DFT results

r2SCAN meta-GGA run on Sc2FeC2 [Pnma] finished: average volume per atom = 12.9 Å³ per atom
r2SCAN meta-GGA run on Sr2ScGaO5 [Ima2] finished: calculated direct band gap = 3.44 eV
r2SCAN meta-GGA run on tetragonal CaNb4O6 [#123] finished: density of states at the Fermi level = 0.20 per eV per atom
r2SCAN meta-GGA run on rhombohedral BaCu2Ga [#166] finished: visible transmittance T_vis at a film thickness of 10 nm = 45 %, hyperbolic bandwidth = 0.00 eV, mean imaginary dielectric constant ε₂ due to interband transitions at wavelengths of 800 to 2500 nm = 18
r2SCAN meta-GGA run on orthorhombic HfNiRhPt [#47] finished: CIE L* = 79, colour parameter a* = -1, CIELAB b* = -5, metric chroma C*ab = 5
r2SCAN+U run on La4V5Si4O22 [P-1] finished: elastic constant C44 = 85.6 GPa, elastic constant C55 = 53.7 GPa, elastic constant C66 = 97.8 GPa, elastic constant C14 = 1.7 GPa, elastic constant C15 = 1.0 GPa, elastic constant C16 = 4.7 GPa
r2SCAN meta-GGA run on monoclinic BiMoO4Cl [#12] finished: CBM effective mass = 1.70 m_e
r2SCAN meta-GGA run on TiFe2P2 [P-3m1] (remark: metallic, and in good metals electrons carry most of the heat) finished: B/G = 1.80, longitudinal sound velocity = 6.23 km s⁻¹, transverse speed of sound = 3.52 km s⁻¹, average sound velocity = 3.92 km s⁻¹, Debye temperature θD = 488 K, minimum lattice thermal conductivity = 1.3 W/m·K
HSE06 hybrid DFT run on Ba4SiP4 [P42/nmc] finished: calculated band gap = 1.00 eV
r2SCAN meta-GGA run on cubic Mg2Pd6H [#225] finished: formation energy per atom = -0.46 eV/atom
r2SCAN+rVV10 run on cubic La4O [#221] finished: CIE L* = 87, colour parameter a* = 1, CIELAB b* = -1, metric chroma C*ab = 1
r2SCAN meta-GGA run on cubic Co3InB [#221] (remark: metallic, and in good metals electrons carry most of the heat) finished: B/G = 1.88, longitudinal sound velocity = 5.97 km s⁻¹, transverse speed of sound = 3.33 km s⁻¹, average sound velocity = 3.71 km s⁻¹, Debye temperature θD = 489 K, minimum lattice thermal conductivity = 1.4 W/m·K
r2SCAN meta-GGA run on CdMnCr4S8 [F-43m] finished: mean Mn spin moment together with the spin it induces in its surroundings = 5 μB, mean Cr spin moment together with the spin it induces in its surroundings = 3 μB
r2SCAN shifted to the HSE06 gap run on monoclinic Rb5UO6 [#12] finished: calculated offset of the absorption onset above the band gap = 0.07 eV, direct absorption onset at α = 10 μm⁻¹ = 1.07 eV, α_direct at λ = 589 nm = 0.36 per μm, ideal solar cell efficiency η (thickness L = 0.5 μm, direct absorption) = 18.1 %
r2SCAN meta-GGA run on NiAs-type IrSn finished: Fermi-level density of states g(EF) in the presence of SOC = 0.41 per eV per atom
HSE06 hybrid DFT run on CsLiZrSe3 [P21/m] finished: calculated direct band gap = 1.80 eV, calculated SOC-corrected band gap = 1.66 eV, calculated SOC-corrected minimum direct gap = 1.68 eV